Within DFT-r2SCAN, neutral V_As in Ba₅Si₂As (space group I4/mcm) (at the As-rich extreme) (remark: Another defect let the crystal relax to a form that is 6 meV per atom lower, so the crystal is unstable at 0 K) is found to have an energy of formation with atoms fixed at their unrelaxed positions of 4.08 eV.

Li_Mg in Mg₂BrCl₃ (space group R-3m) (3a site at (0, 0, 0)) was studied in r²SCAN+rVV10 with HSE06 band edges (remark: further charges may be stable), where its number of unpaired electrons in the 0 charge state equals 1 and its number of unpaired electrons in the -1 charge state equals 0.00.